{"formula": "MgSc3O", "sg": "Pm-3m, cubic", "xc": "r²SCAN", "unit-cell parameter a [Å]": 4.487, "volumetric mass density [g/cm³]": 3.220, "mean nearest-neighbour (NN) spacing [Å]": 2.429, "shortest Sc nearest-neighbor distance [Å]": 2.244}
{"formula": "C5H5NO3S", "sg": "P21/c, monoclinic", "case": "at 3 GPa", "xc": "HSE03", "calculated minimum direct band gap [eV]": 4.014}
{"formula": "Pb4HgS5", "sg": "I4/mmm", "xc": "PET-MAD-S 1.6 (machine-learned potential)", "remark": "without LO-TO splitting", "ω_max(Γ) [cm^-1]": 290}
{"formula": "Co5Si", "sg": "P-3m1, trigonal", "xc": "GGA-PBEsol", "mean atomic volume [Å³ per atom]": 10}